Computed values

When a shorted capacitor of polar (Pca21) Hf0.5Zr0.5O2 (001) between Mo(110) electrodes (8 cation planes thick, ordered alloy, bcc Mo strained to fit the film, abrupt single-domain model, polarization counted from cubic fluorite, with La in place of all the outermost cations and 1/2 O removed for each outermost cation at its top interface, polarized toward the top interface, planes counted from the interface that the polarization points away from) is calculated with r2SCAN+rVV10 (remark: not checked against measurements), the DOS(E<sub>F</sub>) of cation plane 1 is 0.094 per eV per cation, the DOS(E<sub>F</sub>) of cation plane 2 is 0.0058 per eV per cation, the DOS(E<sub>F</sub>) of cation plane 3 is 0.00031 per eV per cation, the DOS(E<sub>F</sub>) of cation plane 4 is 2.8e-05 per eV per cation, the DOS(E<sub>F</sub>) of cation plane 5 is 4.5e-05 per eV per cation and the DOS(E<sub>F</sub>) of cation plane 6 is 0.00059 per eV per cation.